First-principles data

Ca2IrBiO6 in P-1, on the lattice of Sr2IrBiO6 by PBEsol -> magnetization M 0.09 μ_B/atom
ZrV2MgO6 in R3, AFM stacking of FM (0001) layers by HSE12 -> magnetization M 0.00 μ_B/atom
CoRhZr2 in R-3m by r2SCAN -> magnetization M 0.00 μ_B/atom
FeRuPd2 in P3m1 by PBEsol -> magnetization M 0.50 μ_B/atom
NiCo4Ir3 in P4mm by optPBE-vdW -> magnetization M 0.73 μ_B/atom
hcp nickel by WC -> magnetization M 0.60 μ_B/atom [experiment: Ni (fcc, Fm-3m): saturation moment per atom = 0.61 μB (298 K)]
Co7K4O16 in P21 by vdW-DF2 -> magnetization M 0.41 μ_B/atom
Ag3Dy3Si2Ge in P-62m by PBEsol -> magnetization M 1.61 μ_B/atom
PuAl2 in Fd-3m by WC (remark: not the ground state) -> magnetization M 1.83 μ_B/atom
Al3CrHg2O8 in R-3m by MS-B86bl -> magnetization M 0.21 μ_B/atom
PrAg3Sb2 in P-3m1 by PBEsol+SOC -> magnetization M 0.34 μ_B/atom
HfCrF6 in I4/mmm, at p = 9 GPa by CAM-B3LYP -> magnetization M 0.50 μ_B/atom
In2Fe3B2 in Cmmm, AFM stacking of FM (100) layers by r2SCAN -> magnetization M 0.00 μ_B/atom
IrCuCoTi in F-43m by r2SCAN (remark: doubtful) -> magnetization M 0.31 μ_B/atom
RuMn3Ti4 in Pmmm, biaxial ε∥ = -1.6%, (001) plane by r2SCAN (remark: doubtful) -> magnetization M 0.26 μ_B/atom
Co4VSc3 in R-3m by r2SCAN (remark: doubtful) -> magnetization M 0.27 μ_B/atom
PdPtFeTe6 in P312 by HSEsol -> magnetization M 0.01 μ_B/atom
CrAl4 in I4/m, spins alternating (001) planes by r2SCAN -> magnetization M 0.00 μ_B/atom
VTi2ScO6 in R3 by HSE06 (remark: doubtful: the run may have ended in a false, metastable or unconverged electronic or spin state) -> magnetization M 0.20 μ_B/atom
DyCd3 in Fm-3m by LDA (remark: not the ground state) -> magnetization M 1.16 μ_B/atom
Rh4Co6NiRu in P-1 by vdW-DF2 -> magnetization M 0.83 μ_B/atom
NpSeO5, 2D sheet by PBEsol -> magnetization M 0.14 μ_B/atom
ferberite (FeWO4) in P2/c, +2.25% biaxial strain in the (001) plane, other dimensions held by HSE06 -> magnetization M 0.67 μ_B/atom
ScTiMn2 in P4/mmm by r2SCAN+SOC (remark: doubtful) -> magnetization M 0.84 μ_B/atom